First-principles data

According to r2SCAN meta-GGA, CaIn in Pm-3m (on the lattice of CaLi) has an incompressibility of 21 GPa.
At the MACE-MPA-0 (machine-learned potential) level, Hf$_4$Ni$_3$ in P6/mmm shows an incompressibility of 136 GPa.